Simulation summary

Formula, Method, Result
Pm-3m BaZrO3(110) on I4/mmm Th2N2Te(103), r²SCAN+rVV10, work per unit area to separate the interface into two free surfaces 1.66 J/m²; shortest nearest-neighbor distance across the interface 2.16 Å; dipole potential step across the interface -0.219 eV
ZrIr₃(111) (Pm3̄m) deposited on Sr₃SiO₅(110) (P4/ncc), r²SCAN+rVV10, shortest nearest-neighbor distance across the interface 1.96 Å; dipole potential step across the interface 2.06 eV
ThO₂(110) (Fm3̄m) deposited on Si₃Ge(112) (P4̄m2) [diamond structure (110)], r²SCAN+rVV10, work per unit area to separate the interface into two free surfaces 1.73 J/m²; shortest nearest-neighbor distance across the interface 1.74 Å; dipole potential step across the interface -3.81 eV
SnTe(110) (Fm3̄m) deposited on CaSnO₃(101̄4) (R3̄), r²SCAN+rVV10, work per unit area to separate the interface into two free surfaces 0.673 J/m²; shortest nearest-neighbor distance across the interface 2.10 Å; dipole potential step across the interface 0.0206 eV